Simulation summary

formula, symmetry, case, theory, remark, formation energy [eV per atom]
rhombohedral HfN8PbSi4, R3m, -, PET-MAD-S 1.6 (machine-learned potential), -, -0.61
AlIn3Ga2As6, P1, -, GGA-PBEsol, -, -0.26
monoclinic GeO8SiTi2, C2, -, GGA-PBEsol, -, -2.63
orthorhombic GePtSiTi, Pmn2_1, -, r²SCAN, doubtful: it includes the strain energy of another functional's geometry, -0.58
SnPt2SSe5, Cm, -, PBE+D3(BJ), -, -0.40
trigonal C2SiTa, P3m1, -, GGA-PBEsol, doubtful: it includes the strain energy of another functional's geometry, 0.11
orthorhombic AgF2Li, Pmn2_1, -, WC, -, -1.93
trigonal Al8AsP7, P3m1, -, PBE+D3(BJ), doubtful: it includes the strain energy of another functional's geometry, -0.58
monoclinic NiPdTe4, C2/m, -, SevenNet-l3i5 (machine-learned potential), -, -0.30
monoclinic Mo2TaW2, C2/m, -, r²SCAN, -, -0.08
orthorhombic AsIn8PSb6, Imm2, -, SevenNet-l3i5 (machine-learned potential), -, -0.13
trigonal H2Mg4O5, P-3m1, -, SevenNet-0+D3(BJ) (machine-learned potential), -, -2.39
monoclinic AlGa3Mg2O8, Cm, -, GGA-PBEsol, doubtful: it includes the strain energy of another functional's geometry, -2.40
CrIBr2, -, sheet, vdW-DF2, doubtful: it includes the strain energy of another functional's geometry, -0.96
monoclinic ReS4W, Pm, -, GGA-PBE, doubtful: it includes the strain energy of another functional's geometry, -0.52
tetragonal FeMnNi, I4mm, -, MACE-MPA-0 (machine-learned potential), -, 0.02